First-principles data

When cubic SrMoO3 (Pm-3m) (bands: r2scan, kelvin: 600) is calculated with r²SCAN+DMFT on the frontier bands at 600 K, paramagnetic, the paramagnetic DMFT energy gap in a low-energy model of the frontier bands is 0.0 eV, the long-lived local moment along one axis from paramagnetic DMFT on the frontier bands is 0.6 μ_B and the single-axis instantaneous local moment (frontier-band DMFT) is 1.49 μ_B.